[GW (G0W0@LDA)] Ga₂PAs in P3m1: calculated bandgap = 1.07 eV [experimental value: GaP0.5As0.5 (alloy, F-43m): band gap 2.05 eV]
[PET-OMat-S (machine-learned potential)] Si₃CGe₂ in Cm, ε_biax = +2% in the (010) plane, all other strains zero: strain energy E_s = 9.923 meV/atom, mean in-plane normal stress in the tension-positive convention = 4.372 GPa
[GGA-PBE] Pb₂HfTiO₆ in P4mm: calculated smallest direct gap = 2.154 eV
[PW91] Be₂Pb₂As₃P in R3m: Fermi-level density of states = 0.110 states/eV per atom
[DFT-LDA] TiWSi2 in Pmm2: ΔH_f = -0.37 eV atom⁻¹
[GGA-PBEsol] Sc₁₂MnCoTe₄ in P-62m, at 4 GPa: lattice constant a = 7.518 Å, c = 7.351 Å, D_calc = 5.370 g/cm³, mean NN distance = 2.761 Å, distance from cobalt to the closest atom in its first coordination shell = 2.552 Å, maximum first-shell bond length around cobalt = 2.552 Å
[GGA-PBEsol] Ba2ZrPbO6 in P4/mmm (remark: doubtful: it includes the strain energy of another functional's geometry): ΔH_f = -2.56 eV atom⁻¹
[HSE06@PBE] Ca2CdSnF8 in P4mm: calculated smallest direct gap = 4.261 eV